Calculated properties

| compound | space group | case | theory | remark | result |
|---|---|---|---|---|---|
| Cu(dmap)2 adsorbed on Al-terminated θ-CuAl2(001) precovered with 21.9 Cu per nm² | - | 1.83 nm² cell, dmap: 1-dimethylamino-2-propoxide | r2SCAN+rVV10//rev-vdW-DF2 | the same calculation in rev-vdW-DF2 missed its lab check on clean surfaces; the surface itself rearranges; a bond is so stretched that an adsorbate may be little more than its pieces; the layer has a lower arrangement that the search missed; the layer is metastable; it binds differently on the clean surface | change in adsorbate binding energy from the clean surface (positive = weakened, negative = strengthened) -0.17 eV |
| GaMe3 adsorbed on Ir(111), with a quarter layer of O in fcc hollows (2×2) | - | non-dissociative adsorption, θ = 0.98 nm⁻² | r2SCAN+rVV10 | not checked against measurements; at best metastable, as a reacted form is lower in r2SCAN+rVV10 | adsorption energy (negative if bound) -0.97 eV |
| gaseous SiCl(SH)⁻ | - | doublet, anion of: chloro(sulfanyl)silicon | ωB97X-D3(BJ) | - | zero-point energy 0.276 eV |
| a-In–Ga–Zn–O with cation ratio In:Ga:Zn = 5:1:6 | - | O atom (bonded to 3 In and 1 Zn at 2.00 to 2.26 Å), sample 4, generated by quenching, no defect introduced | r2SCAN with semicore states | such values missed their lab check; a learned potential made the glass | ¹⁷O quadrupole coupling C_Q (eQV_zz/h) -1.64 MHz |
| gas-phase dissociative electron attachment e⁻ + Zr(OtBu)3 → Zr(OtBu)2 + OtBu⁻ | - | - | PBE0-D3(BJ)//ωB97X-D3(BJ) | not checked against measurements | minimum energy thermochemically required for the reaction at 0 K 3.51 eV |
| InGaZnO4 (amorphous, quench rate = 3 K/ps) | - | O atom (bonded to 1 In, 2 Ga and 1 Zn; 2.61 Å from the defect) at an O vacancy holding two H (charge +2; as one H on metal and a hydroxyl; the missing O was bonded to 3 In and 1 Zn; nearest metals In at 2.1 Å, In at 2.1 Å, In at 2.6 Å, Zn at 2.7 Å and Ga at 3.2 Å) | r2SCAN meta-GGA | such values missed their lab check; a learned potential made the glass | ¹⁷O quadrupole coupling C_Q (eQV_zz/h) 2.01 MHz; ηQ 0.53 |
| AlYZn | P63/mmc | r2SCAN-relaxed structure | PBEsol + Boltzmann transport with a constant mean free path | the same calculation in r2SCAN missed its lab check | low-field Hall coefficient R0 for H ∥ a at T = 295 K 2.38 ×10⁻¹⁰ m³/C; normal Hall coefficient at 295 K in a weak magnetic field parallel to c (negative for n-type conduction) 1.86 ×10⁻¹⁰ m³/C; orientationally averaged weak-field ordinary Hall coefficient at 295 K 2.20 ×10⁻¹⁰ m³/C |
| elementary step Al(CH3)2* + * → Al(CH3)* + CH3* on Al-terminated RuAl(100) | - | - | optB88-vdW//rev-vdW-DF2 | this method puts whole depositions too far uphill | reaction energy with each species adsorbed separately 0.33 eV |
| the gas-phase dissociative electron attachment e⁻ + SiOBr2 → SiOBr⁻ + Br | - | - | PBE0-D3(BJ)//ωB97X-D3(BJ) | not checked against measurements | minimum energy thermochemically required for the reaction at 0 K 0.39 eV |
| gas-phase dissociative ionization e⁻ + CH2Ph → C7H6⁺ (SMILES [CH]c1ccccc1) + H + 2 e⁻ | - | parent molecule: benzyl radical | CCSD(T)//ωB97X-D3(BJ) | not checked against measurements | minimum energy thermochemically required for the reaction at 0 K 12.13 eV |
| SiO2 (amorphous, dried, strained exposed Si, 1.4 free OH/nm²) | - | reaction Ge2H6 → GeH3* + GeH3* (opening one of the surface's Si-O bonds), lateral cell area 1.45 nm², under 10 Pa of gas | transition-state theory on rev-vdW-DF2//r2SCAN+rVV10 | this method missed its lab check on sticking probabilities; one patch of a glass that a learned potential made; the product can fall back, so it assumes a further step that takes 1 s; the slab has a lower form; with estimated vibrations | lg(r_net / s⁻¹) per site, competing pathways excluded, T = 150 °C -10.4; lg(r_net / s⁻¹) per site, competing pathways excluded, T = 250 °C -9.3; lg(r_net / s⁻¹) per site, competing pathways excluded, T = 350 °C -9.8; lg(r_net / s⁻¹) per site, competing pathways excluded, T = 450 °C -10.2 |
| a Si dangling bond (backed by three C) with added H near the interface of Al2O3 on 4H-SiC(0001) | - | 0.9 Å into the 4H-SiC from interface 1, the Si face, (0001), of 4H-SiC against Al2O3 | HSE06 hybrid DFT | one site in one model; a lower structure may be missing; this method missed its lab check | energy required to remove the H atom to a free neutral atom at fixed defect charge 0 3.89 eV; binding energy of H relative to the gas-phase atom (Fermi energy at the valence-band maximum of 4H-SiC, positive if favourable) 2.24 eV; E_bind(H) (isolated-atom reference, exothermic positive, EF at midgap of 4H-SiC) 3.81 eV; binding energy relative to an isolated H atom with the Fermi level at the conduction band minimum of 4H-SiC (positive = bound) 3.30 eV |
| 4H-CSi | - | Hf at the Si position (Hf_{Si}), 2a site, 4-fold coordinated by C, average neighbour distance 1.88 Å, with elemental reservoirs | r2SCAN with HSE06 band edges | not checked against measurements | defect formation energy at mid-gap 1.54 eV; favored charge state for the Fermi level at the gap center 0.00 e |
| Si–O bond cleavage in Si(OH)F2-OSiH3 (a cluster model of SiO2) by HF2⁻ in aqueous solution | - | explicit solvation by 6 further H2O, 1 mol dm⁻³ etchant, by an associative mechanism | r2SCAN-D4/SMD//B3LYP-D4 | this method missed its lab check | Gibbs free energy change at 25 °C on going from the separated reactants to transition state 4 (breaking of the Si-O bond) 6.8 kJ/mol; Gibbs free energy change from the separated reactants to the product complex at 25 °C -15.3 kJ/mol |
| TMA precursor adsorbed on bare Mo(110) | - | non-dissociative adsorption, θ = 0.89 nm⁻² | r2SCAN+rVV10 | at best metastable, as a reacted form is lower in r2SCAN+rVV10 | adsorbate-induced work-function shift, Δφ -0.70 eV |
| a-In–Ga–Zn–O with cation ratio In:Ga:Zn = 1:3:6 | - | Zn atom (bonded to 5 O; 3.51 Å from the defect) at an O vacancy holding one H (charge -1; as H on metal; the missing O was bonded to 1 In, 1 Ga and 2 Zn; nearest metals Ga at 1.9 Å, Zn at 2.0 Å, Zn at 2.3 Å, In at 2.9 Å and Zn at 3.5 Å) | LAK on r2SCAN geometries | such values missed their lab check; a learned potential made the glass; it may ionize in a larger cell; metals trap two of the electrons, and in HSE06 such forms are almost never as stable as charge +1 | ⁶⁷Zn NMR quadrupolar coupling parameter C_Q -17.8 MHz |
| Si(100)-(2×1), with one H on each dimer atom | - | band of the C-H stretch of CH2 bonded to two C (mixed with the antisymmetric C-H stretch of CH2 bonded to C and Si; one mode per cell) at the reacting site after the step Si-H* + Si(nPr)Cl3 → Si-Si(nPr)Cl2* + HCl, 1.2 nm² cell | DFT (PBEsol) | the product may have lower forms | harmonic vibrational frequency 2962 cm-1 |
| amorphous In-Ga-Zn oxide (In:Ga:Zn = 1:2:1) | - | O atom (bonded to 1 In, 1 Ga and 2 Zn; 3.14 Å from the defect) at an O vacancy holding one H (charge -1; as H on metal; the missing O was bonded to 1 In, 2 Ga and 1 Zn; nearest metals Zn at 1.8 Å, In at 2.2 Å, Ga at 2.4 Å, Ga at 3.1 Å and Zn at 3.4 Å) | r2SCAN meta-GGA | not checked against measurements; a learned potential made the glass; it may ionize in a larger cell; metals trap two of the electrons, and in HSE06 such forms are almost never as stable as charge +1; without the cell's charged background, about 0.2 eV higher per unit of positive charge; with the core hole its sign may differ | initial-state O 1s core-level shift (CLS) from the mean O binding energy in the defect-free film -0.28 eV; defect-induced initial-state shift in the O 1s binding energy of the same atom 0.00 eV |
| wurtzite Al0.67Sc0.33N with Ca on 2.08% of the cation sites and O on 2.08% of the anion sites | - | stress-free, one quasi-random Al31Sc16CaN47O cell | r2SCAN meta-GGA | the same calculation in HSE06 missed its lab check | calculated electronic band gap (counting any defect levels) 3.80 eV |
| zinc-blende AsGa | - | H–B defect pair (H_{i}–B_{Ga}), charge 0, C3v symmetry, local vibrational mode: the 2nd highest of 4, a bend or wag of H across its bond to B, 2-fold degenerate | r2SCAN meta-GGA | - | isotopic shift Δν in the harmonic approximation (¹⁰B relative to ¹¹B at the B atom of the defect) 3.0 cm-1 |
| the first transition state in the aqueous oxidation of the Si-Si bond of Si(OH)-Si at a corner of a ten-atom cage cut from silicon and capped with H, as on a (111) face (a cluster model of silicon) by HO2⁻ | - | 3 further explicit waters, etchant at 1 mol/L, multistep oxidation; at this point: Si-O forms | ωB97M-V/SMD//B3LYP-D4 | - | WBI of the Si–Si bond to the leaving group 0.85; net atomic charge of the silicon centre from intrinsic atomic orbitals 0.62 e; q_IAO(leaving Si) 0.11 e; Si-O WBO (bond being formed) 0.15 |
| the gas-phase dissociative ionization e⁻ + CuF(NH2) → Cu(NH2) + F⁺ + 2 e⁻ | - | - | B2GP-PLYP-D3(BJ)//ωB97X-D3(BJ) | not checked against measurements; the double hybrid and the other functionals disagree | minimum energy thermochemically required for the reaction at 0 K 20.78 eV |
| initially bare Au(100), after adsorbing 17.8 Br per nm² | - | 1.34 nm² cell | rev-vdW-DF2//r2SCAN+rVV10 | a rebuilt layer, which a real surface needn't reach; r2SCAN+rVV10 missed its lab check on level shifts | electron work function 6.25 eV; work function change upon surface modification 0.95 eV |
| amorphous Ta2O5 network | - | one He atom, single-cell bottleneck in a ring containing 6 tantalum and 6 oxygen atoms, center-to-nearest-atom distance 1.83 Å in the pristine glass, closest approach 2.04 Å between He and O | r2SCAN+rVV10 | a learned potential made the glass | length of the activated jump 7.5 Å; Δr_max of the glass atoms (initial to final state of the jump) 0.1 Å; Em of that single hop from its higher-energy site (coarser settings) 0.88 eV; barrier height of that single hop above the lower of its two minima, at coarser numerical settings 1.04 eV |